compound; space group; case; theory; remark; result
Ba3Ti2SnO9; Cmmm, no. 65; -2.4% uniaxial strain parallel to [100]; GGA-PBE; -; "E(ε) − E(0) 6.357 meV/atom; uniaxial stress (tension positive) -6.355 GPa"
SrAg2Si2; I4/mmm, no. 139; biaxially strained by +3% in the (001) plane; r²SCAN; doubtful; E(ε) − E(0) 12.52 meV/atom
Ge2N2O; Cmc21, no. 36; biaxially strained by -2.4% in the (100) plane; GGA-PBEsol; -; "E(ε) − E(0) 9.508 meV/atom; mean biaxial stress (tension positive) -4.136 GPa"
monoclinic Nb6C5; C2/m; +2.4% uniaxial strain along [100], other dimensions held; PET-OMat-S (machine-learned potential); -; "E(ε) − E(0) 8.678 meV/atom; uniaxial stress (tension positive) 9.177 GPa"
K2SeBr6; Fm-3m, no. 225; +2.25% biaxial strain in (001), no Poisson relaxation; SevenNet-l3i5 (machine-learned potential); -; "E(ε) − E(0) 2.500 meV/atom; mean biaxial stress (tension positive) 0.474 GPa"
In2Ga3N5; R3m, no. 160; applied [1-100]–[11-20] shear of +1.5%; GFN1-xTB (tight binding); -; "E(ε) − E(0) 0.437 meV/atom; τ 0.653 GPa"
NbTi3Si8; Pmm2; +1% uniaxial strain along [100]; GGA-PBEsol; -; "E(ε) − E(0) 0.890 meV/atom; uniaxial stress (tension positive) 2.244 GPa"
Ba3Sn2TiO9; P4/mmm, no. 123; biaxially strained by +1.6% in the (100) plane; GGA-PBEsol; -; "E(ε) − E(0) 6.344 meV/atom; mean biaxial stress (tension positive) 4.818 GPa"
Na6Cl5I; Cmmm, no. 65; biaxially strained by +1% in the (001) plane; PET-MAD-S 1.6 (machine-learned potential); -; "E(ε) − E(0) 0.877 meV/atom; mean biaxial stress (tension positive) 0.560 GPa"
ZnHfO3; R3c, no. 161; biaxially strained by -2% in the (11-20) plane; SevenNet-l3i5 (machine-learned potential); -; "E(ε) − E(0) 7.678 meV/atom; mean biaxial stress (tension positive) -5.262 GPa"
CSi9; Cm, no. 8; -1.2% uniaxial strain parallel to [001]; r²SCAN; -; "E(ε) − E(0) 1.838 meV/atom; uniaxial stress (tension positive) -2.760 GPa"
Ga3B3N5As; Cm, no. 8; +2.4% uniaxial strain parallel to [100]; GGA-PBEsol; -; "E(ε) − E(0) 2.287 meV/atom; uniaxial stress (tension positive) 2.943 GPa"